First-principles data

Formula	System	Theory	Remark	Result
gas-phase ligand exchange SiH2I2 + Al(N(CH3)2)3 → SiH2IN(CH3)2 + Al(N(CH3)2)2I	-	transition-state theory with Eckart tunneling on ωB97M-V//ωB97X-D3(BJ)	not checked against measurements; overstated, as the saddle lies below the reactants	base-10 logarithm of the limiting high-pressure rate constant k∞ in cm³ molecule⁻¹ s⁻¹ at 100 °C -15.0; base-10 logarithm of the limiting high-pressure rate constant k∞ in cm³ molecule⁻¹ s⁻¹ at 200 °C -15.1; base-10 logarithm of the limiting high-pressure rate constant k∞ in cm³ molecule⁻¹ s⁻¹ at 300 °C -15.2; base-10 logarithm of the limiting high-pressure rate constant k∞ in cm³ molecule⁻¹ s⁻¹ at 400 °C -15.3
gas-phase silylation Sc(Me-amd)Cp2 + SiH4 → Sc(SiH3)Cp2 + HMe-amd	HMe-amd: N,N'-dimethylacetamidine, Me-amd: N,N'-dimethylacetamidinate	transition-state theory with Eckart tunneling on PW6B95-D3(BJ)//ωB97X-D3(BJ)	not checked against measurements	base-10 logarithm of the limiting high-pressure rate constant k∞ in cm³ molecule⁻¹ s⁻¹ at 100 °C -31.7; base-10 logarithm of the limiting high-pressure rate constant k∞ in cm³ molecule⁻¹ s⁻¹ at 200 °C -27.3; base-10 logarithm of the limiting high-pressure rate constant k∞ in cm³ molecule⁻¹ s⁻¹ at 300 °C -24.9; base-10 logarithm of the limiting high-pressure rate constant k∞ in cm³ molecule⁻¹ s⁻¹ at 400 °C -23.2
gas-phase reaction MoCp2 + Si(OH)2(OSiH3)2 → MoH(OSi(OH)(OSiH3)2)Cp2	second reactant: a molecular model of a geminal silanol; surface modeled: silica	transition-state theory with Eckart tunneling on r²SCAN-D4//ωB97X-D3(BJ)	not checked against measurements; needs a change of spin, so may be far slower; another path, which needs no crossing of spins, may set the rate	decadic logarithm of the infinite-pressure rate coefficient in cm³ s⁻¹ molecule⁻¹ for the singlet route at 100 °C -18.5; decadic logarithm of the infinite-pressure rate coefficient in cm³ s⁻¹ molecule⁻¹ for the singlet route at 200 °C -18.3; decadic logarithm of the infinite-pressure rate coefficient in cm³ s⁻¹ molecule⁻¹ for the singlet route at 300 °C -18.2; decadic logarithm of the infinite-pressure rate coefficient in cm³ s⁻¹ molecule⁻¹ for the singlet route at 400 °C -18.0
insertion channel of the gas-phase SiF2 + SiCl(CH3)3 reaction leading to CH3SiCl(CH3)SiF2CH3	-	transition-state theory with Eckart tunneling on PBE0-D3(BJ)//ωB97X-D3(BJ)	the same calculation in ωB97M-V missed its lab check on rates; may be far slower at low pressure	base-10 logarithm of the limiting high-pressure rate constant k∞ in cm³ molecule⁻¹ s⁻¹ at 100 °C -32.8; base-10 logarithm of the limiting high-pressure rate constant k∞ in cm³ molecule⁻¹ s⁻¹ at 200 °C -29.0; base-10 logarithm of the limiting high-pressure rate constant k∞ in cm³ molecule⁻¹ s⁻¹ at 300 °C -26.5; base-10 logarithm of the limiting high-pressure rate constant k∞ in cm³ molecule⁻¹ s⁻¹ at 400 °C -24.7
the gas-phase protolysis Rh(EtCp)(chd) + PH3 → Rh(PH2)(chd) + EtCpH	EtCpH: 1-ethylcyclopentadiene, chd: 1,3-cyclohexadiene	transition-state theory with Eckart tunneling on ωB97M-V//ωB97X-D3(BJ)	this method missed its lab check on rates	base-10 logarithm of the limiting high-pressure rate constant k∞ in cm³ molecule⁻¹ s⁻¹ at 100 °C -32.5; base-10 logarithm of the limiting high-pressure rate constant k∞ in cm³ molecule⁻¹ s⁻¹ at 200 °C -28.5; base-10 logarithm of the limiting high-pressure rate constant k∞ in cm³ molecule⁻¹ s⁻¹ at 300 °C -25.9; base-10 logarithm of the limiting high-pressure rate constant k∞ in cm³ molecule⁻¹ s⁻¹ at 400 °C -24.1
insertion channel of the gas-phase SiF2 + RuOF4 reaction leading to RuO(SiF3)F3	-	transition-state theory with Eckart tunneling on ωB97M-V//ωB97X-D3(BJ) (ωB97X-V for some structures)	this method missed its lab check on rates; overstated, as the saddle lies below the reactants; may be far slower at low pressure	base-10 logarithm of the limiting high-pressure rate constant k∞ in cm³ molecule⁻¹ s⁻¹ at 100 °C -14.5; base-10 logarithm of the limiting high-pressure rate constant k∞ in cm³ molecule⁻¹ s⁻¹ at 200 °C -14.4; base-10 logarithm of the limiting high-pressure rate constant k∞ in cm³ molecule⁻¹ s⁻¹ at 300 °C -14.3; base-10 logarithm of the limiting high-pressure rate constant k∞ in cm³ molecule⁻¹ s⁻¹ at 400 °C -14.3
the gas-phase ligand exchange SnH2Cl2 + BH3 → SnH3Cl + BH2Cl	-	transition-state theory with Eckart tunneling on CCSD(T)//ωB97X-D3(BJ)	not checked against measurements; overstated, as the saddle lies below the reactants; its basis overbinds saddles with such heavy atoms, so the barrier is probably too low	base-10 logarithm of the limiting high-pressure rate constant k∞ in cm³ molecule⁻¹ s⁻¹ at 100 °C -14.2; base-10 logarithm of the limiting high-pressure rate constant k∞ in cm³ molecule⁻¹ s⁻¹ at 200 °C -14.0; base-10 logarithm of the limiting high-pressure rate constant k∞ in cm³ molecule⁻¹ s⁻¹ at 300 °C -13.8; base-10 logarithm of the limiting high-pressure rate constant k∞ in cm³ molecule⁻¹ s⁻¹ at 400 °C -13.7
RuCl2(CO)2 + CH3CH2I → Ru(C2H5)Cl2I(CO)2 (gas phase, oxidative addition)	-	transition-state theory with Eckart tunneling on ωB97M-V//ωB97X-D3(BJ)	this method missed its lab check on rates; may be far slower at low pressure; backside and radical paths weren't searched	base-10 logarithm of the limiting high-pressure rate constant k∞ in cm³ molecule⁻¹ s⁻¹ at 100 °C -20.4; base-10 logarithm of the limiting high-pressure rate constant k∞ in cm³ molecule⁻¹ s⁻¹ at 200 °C -19.4; base-10 logarithm of the limiting high-pressure rate constant k∞ in cm³ molecule⁻¹ s⁻¹ at 300 °C -18.7; base-10 logarithm of the limiting high-pressure rate constant k∞ in cm³ molecule⁻¹ s⁻¹ at 400 °C -18.2
ligand-exchange pathway from PtF6 + TiCl4 to PtClF5 + TiCl3F in the gas phase	-	transition-state theory with Eckart tunneling on r²SCAN-D4//ωB97X-D3(BJ)	not checked against measurements; in ωB97M-V at 300 °C it's limited by collisions, so only an upper bound; overstated, as the saddle lies below the reactants; the pair may be trapped as a complex; strong spin-orbit coupling is left out	base-10 logarithm of the limiting high-pressure rate constant k∞ in cm³ molecule⁻¹ s⁻¹ at 100 °C -14.1; base-10 logarithm of the limiting high-pressure rate constant k∞ in cm³ molecule⁻¹ s⁻¹ at 200 °C -14.0; base-10 logarithm of the limiting high-pressure rate constant k∞ in cm³ molecule⁻¹ s⁻¹ at 300 °C -13.9; base-10 logarithm of the limiting high-pressure rate constant k∞ in cm³ molecule⁻¹ s⁻¹ at 400 °C -13.9
gas-phase protolysis Cu(acac)2 + (CH3)2NNH2 → Cu(CH3N(CH3)NH)(acac) + Hacac	Hacac: acetylacetone (enol), acac: acetylacetonate	transition-state theory with Eckart tunneling on PBE0-D3(BJ)//ωB97X-D3(BJ)	the same calculation in ωB97M-V missed its lab check on rates	base-10 logarithm of the limiting high-pressure rate constant k∞ in cm³ molecule⁻¹ s⁻¹ at 100 °C -20.4; base-10 logarithm of the limiting high-pressure rate constant k∞ in cm³ molecule⁻¹ s⁻¹ at 200 °C -19.3; base-10 logarithm of the limiting high-pressure rate constant k∞ in cm³ molecule⁻¹ s⁻¹ at 300 °C -18.6; base-10 logarithm of the limiting high-pressure rate constant k∞ in cm³ molecule⁻¹ s⁻¹ at 400 °C -18.0
ligand-exchange pathway from ZrCl4 + SiF4 to ZrCl3F + SiClF3 in the gas phase	-	transition-state theory with Eckart tunneling on r²SCAN-D4//ωB97X-D3(BJ)	not checked against measurements; part of the path wasn't followed, so the barrier may be higher	base-10 logarithm of the limiting high-pressure rate constant k∞ in cm³ molecule⁻¹ s⁻¹ at 100 °C -23.1; base-10 logarithm of the limiting high-pressure rate constant k∞ in cm³ molecule⁻¹ s⁻¹ at 200 °C -21.2; base-10 logarithm of the limiting high-pressure rate constant k∞ in cm³ molecule⁻¹ s⁻¹ at 300 °C -19.9; base-10 logarithm of the limiting high-pressure rate constant k∞ in cm³ molecule⁻¹ s⁻¹ at 400 °C -18.9
protonolysis reaction ZrCl3F(g) + HF(g) → ZrCl2F2(g) + HCl(g)	-	transition-state theory with Eckart tunneling on PBE0-D3(BJ)//ωB97X-D3(BJ)	the same calculation in ωB97M-V missed its lab check on rates	base-10 logarithm of the limiting high-pressure rate constant k∞ in cm³ molecule⁻¹ s⁻¹ at 100 °C -12.8; base-10 logarithm of the limiting high-pressure rate constant k∞ in cm³ molecule⁻¹ s⁻¹ at 200 °C -12.8; base-10 logarithm of the limiting high-pressure rate constant k∞ in cm³ molecule⁻¹ s⁻¹ at 300 °C -12.8; base-10 logarithm of the limiting high-pressure rate constant k∞ in cm³ molecule⁻¹ s⁻¹ at 400 °C -12.8
gas-phase ligand exchange PtH(MeCp)(CH3)2 + AlH3 → PtH2(MeCp)(CH3) + AlH2(CH3)	-	transition-state theory with Eckart tunneling on PW6B95-D3(BJ)//ωB97X-D3(BJ)	not checked against measurements	base-10 logarithm of the limiting high-pressure rate constant k∞ in cm³ molecule⁻¹ s⁻¹ at 100 °C -17.3; base-10 logarithm of the limiting high-pressure rate constant k∞ in cm³ molecule⁻¹ s⁻¹ at 200 °C -16.6; base-10 logarithm of the limiting high-pressure rate constant k∞ in cm³ molecule⁻¹ s⁻¹ at 300 °C -16.1; base-10 logarithm of the limiting high-pressure rate constant k∞ in cm³ molecule⁻¹ s⁻¹ at 400 °C -15.8
gas-phase abstraction Ir(Me-amd)(CO)2 + H → Ir(CH3NC(CH3)NCH2)(CO)2 + H2	Me-amd: N,N'-dimethylacetamidinate	transition-state theory with Eckart tunneling on PW6B95-D3(BJ)//ωB97X-D3(BJ)	not checked against measurements	base-10 logarithm of the limiting high-pressure rate constant k∞ in cm³ molecule⁻¹ s⁻¹ at 100 °C -11.3; base-10 logarithm of the limiting high-pressure rate constant k∞ in cm³ molecule⁻¹ s⁻¹ at 200 °C -11.2; base-10 logarithm of the limiting high-pressure rate constant k∞ in cm³ molecule⁻¹ s⁻¹ at 300 °C -11.1; base-10 logarithm of the limiting high-pressure rate constant k∞ in cm³ molecule⁻¹ s⁻¹ at 400 °C -10.9
gas-phase ligand exchange Cu(iPr-amd) + SiH(CH3)3 → CuH + Si(CH3)3(N(C(CH3)(NCH(CH3)2))(CH(CH3)2))	iPr-amd: N,N'-diisopropylacetamidinate	transition-state theory with Eckart tunneling on PW6B95-D3(BJ)//ωB97X-D3(BJ)	not checked against measurements	base-10 logarithm of the limiting high-pressure rate constant k∞ in cm³ molecule⁻¹ s⁻¹ at 100 °C -17.7; base-10 logarithm of the limiting high-pressure rate constant k∞ in cm³ molecule⁻¹ s⁻¹ at 200 °C -17.4; base-10 logarithm of the limiting high-pressure rate constant k∞ in cm³ molecule⁻¹ s⁻¹ at 300 °C -17.2; base-10 logarithm of the limiting high-pressure rate constant k∞ in cm³ molecule⁻¹ s⁻¹ at 400 °C -17.0
vapor-phase protolysis Ir(hfac)(CO)2 + N2H4 -> Ir(NH2NH)(CO)2 + Hhfac	Hhfac: hexafluoroacetylacetone (enol), hfac: hexafluoroacetylacetonate	transition-state theory with Eckart tunneling on PW6B95-D3(BJ)//ωB97X-D3(BJ)	the same calculation in ωB97M-V missed its lab check on rates	base-10 logarithm of the limiting high-pressure rate constant k∞ in cm³ molecule⁻¹ s⁻¹ at 100 °C -21.9; base-10 logarithm of the limiting high-pressure rate constant k∞ in cm³ molecule⁻¹ s⁻¹ at 200 °C -20.4; base-10 logarithm of the limiting high-pressure rate constant k∞ in cm³ molecule⁻¹ s⁻¹ at 300 °C -19.4; base-10 logarithm of the limiting high-pressure rate constant k∞ in cm³ molecule⁻¹ s⁻¹ at 400 °C -18.7